SiF$_{4}$ adsorbate on TaSi$_{2}$(10-12), Si-terminated was studied in rev-vdW-DF2, where its adsorption-induced change in zero-point energy equals 0.02 eV, its Bader charge on the adsorbate (net) equals -0.06 e, its adsorption-induced work function change at a coverage of one adsorbate per 1.53 nm² equals -0.02 eV and its highest-frequency harmonic mode of the adsorbate equals 983 cm^-1.
Within rev-vdW-DF2, SiI$_{3}$N(CH$_{3}$)$_{2}$ on Si-terminated tetragonal WSi$_{2}$(112) is found to have an adsorption-induced change in zero-point energy of 0.03 eV, a Bader charge on the adsorbate (net) of -0.07 e, an adsorption-induced work function change at a coverage of one adsorbate per 1.24 nm² of -0.65 eV and a highest-frequency harmonic mode of the adsorbate of 3034 cm^-1.